Calculated properties

At the r2SCAN meta-GGA level, K₂Na₂Mg₃H₁₀ in #139 shows an energy of formation of -0.3 eV per atom.